Calculated properties

r2SCAN+rVV10 gives BiAlTeCl4 (space group I-4) an electron effective mass in the ab plane of 2.0 m₀ and a conduction-band effective mass along c of 3.2 m₀.
r2SCAN+rVV10 gives C32H26N2O4 (space group P-1) an effective mass of electrons at an angle of 13° to [1−10] of 0.87 m₀, an effective mass of electrons at an angle of 23° to [110] of 2.2 m₀ and an effective electron mass at 2° to the ab-plane normal of 40 m₀.
r2SCAN gives Zn2V2O7 (space group P-1) an electron effective mass me* at 29° from a of 4.1 m₀, an effective mass mn* for electrons 44° away from the c axis of 7.0 m₀ and an electron effective mass m* along a direction tilted 20° from the reciprocal axis b* of 14 m₀.
r2SCAN predicts that SrTmCuSe3 (space group Cmcm) has an electron effective mass along a of 0.33 m₀, an electron mass parallel to the b-axis of 0.89 m₀ and a conduction-band effective mass along c of 0.97 m₀.